HSE06 predicts that diffusion of interstitial Ru in theta-aluminium oxide [C2/m] (path: the lowest for long-range travel along one line, charge +1) (remark: the supercell may bias an open shell's anisotropy; a doubtful electronic state; not checked against measurements) has a rate of change of the diffusion barrier with equibiaxial tensile strain in the (001) plane of -15 meV/% and a strain coefficient of the migration energy under uniaxial tension along [100] of 10 meV/%.
r²SCAN predicts that Cr migration by the interstitial mechanism in bixbyite In2O3 [Ia-3] (path: the lowest for long-range travel, charge +3) (remark: depends on the cell's size; a rival form or path lies close; the supercell may bias an open shell's anisotropy; not checked against measurements) has a rate of change of the diffusion barrier with equibiaxial tensile strain in the (001) plane, lowest value over orientations of -260 meV/%, a dE_m/dε for in-plane biaxial strain, (001) plane (ε > 0 in tension, max. over orientations) of 97 meV/%, a minimum strain derivative of the migration barrier over orientations, uniaxial stress along [110] (tensile strain positive) of -135 meV/% and a highest change in migration barrier per unit tensile strain over all orientations, uniaxial stress along [110] of 145 meV/%.